First-principles data

PtMoHf₂ (P4/mmm, tetragonal) by DFT (PBEsol) -> elastic tensor component C13 126.8 GPa, elastic tensor component C33 304.8 GPa, elastic tensor component C44 67.03 GPa, isotropically averaged Drude plasma energy 4.882 eV, unscreened plasma energy in the basal plane 5.154 eV, Drude plasma energy ħω_p along the c axis 4.286 eV
W5Fe (P4/mmm) by hybrid DFT (HSE06) -> elastic tensor component C13 181.7 GPa, elastic tensor component C33 472.3 GPa, elastic tensor component C44 123.8 GPa, highest spin moment of any atom 3.120 μB, polycrystalline Poisson's ratio ν (Hill average) 0.289, speed of sound (longitudinal, polycrystalline) 5.181 km/s
B7NP6 (R3) by GFN1-xTB (tight binding) -> elastic tensor component C13 64.45 GPa, elastic tensor component C33 427.2 GPa, elastic tensor component C44 138.3 GPa, polycrystalline Poisson's ratio ν (Hill average) 0.175, empirical-model Hv 22.81 GPa, speed of sound (longitudinal, polycrystalline) 11.32 km/s
Cd₂NiRh (P4/mmm, tetragonal) by DFT (PBEsol) -> elastic tensor component C13 137.0 GPa, elastic tensor component C33 177.9 GPa, elastic tensor component C44 102.8 GPa, polycrystalline Poisson's ratio ν (Hill average) 0.335, speed of sound (longitudinal, polycrystalline) 4.621 km/s, aggregate shear-wave velocity VS 2.303 km/s
Pd₂PtMg (P4/mmm, tetragonal) by DFT (LDA) -> elastic tensor component C13 166.8 GPa, elastic tensor component C33 243.2 GPa, elastic tensor component C44 97.65 GPa, polycrystalline Poisson's ratio ν (Hill average) 0.345, speed of sound (longitudinal, polycrystalline) 4.717 km/s, aggregate shear-wave velocity VS 2.297 km/s
RhIrMo₂ (P4/mmm, tetragonal) by DFT (PBEsol) -> elastic tensor component C13 218.3 GPa, elastic tensor component C33 535.5 GPa, elastic tensor component C44 223.1 GPa, polycrystalline Poisson's ratio ν (Hill average) 0.263, speed of sound (longitudinal, polycrystalline) 6.305 km/s, aggregate shear-wave velocity VS 3.574 km/s
Pt₂Zr₂GeSi (R3m, rhombohedral) by DFT (PBEsol) -> elastic tensor component C13 111.5 GPa, elastic tensor component C33 269.7 GPa, elastic tensor component C44 60.67 GPa, polycrystalline Poisson's ratio ν (Hill average) 0.322, speed of sound (longitudinal, polycrystalline) 5.067 km/s, aggregate shear-wave velocity VS 2.598 km/s
Al₃Zn (P6̄m2, hexagonal) by hybrid DFT (HSE06) -> elastic tensor component C13 60.87 GPa, elastic tensor component C33 99.53 GPa, elastic tensor component C44 9.68 GPa, polycrystalline Poisson's ratio ν (Hill average) 0.391, speed of sound (longitudinal, polycrystalline) 5.117 km/s, aggregate shear-wave velocity VS 2.161 km/s
Hf3Pd (P4/mmm) by DFT (PBEsol) -> elastic tensor component C13 119.6 GPa, elastic tensor component C33 147.5 GPa, elastic tensor component C44 85.60 GPa, isotropically averaged Drude plasma energy 4.087 eV, unscreened plasma energy in the basal plane 4.200 eV, Drude plasma energy ħω_p along the c axis 3.851 eV
YSi₂NbO₈ (I4̄m2, tetragonal) by DFT (PBEsol) -> elastic tensor component C13 134.1 GPa, elastic tensor component C33 469.2 GPa, elastic tensor component C44 89.66 GPa, polycrystalline Poisson's ratio ν (Hill average) 0.303, speed of sound (longitudinal, polycrystalline) 8.504 km/s, aggregate shear-wave velocity VS 4.524 km/s
CuPd₂Pt (P4/mmm, tetragonal) by DFT (PBEsol) -> elastic tensor component C13 195.3 GPa, elastic tensor component C33 273.4 GPa, elastic tensor component C44 97.68 GPa, isotropically averaged Drude plasma energy 6.765 eV, unscreened plasma energy in the basal plane 6.613 eV, Drude plasma energy ħω_p along the c axis 7.060 eV
ZrYSb₂ (R3̄m, rhombohedral) by DFT (PBEsol) -> elastic tensor component C13 67.95 GPa, elastic tensor component C33 111.8 GPa, elastic tensor component C44 70.07 GPa, polycrystalline Poisson's ratio ν (Hill average) 0.285, speed of sound (longitudinal, polycrystalline) 4.505 km/s, aggregate shear-wave velocity VS 2.469 km/s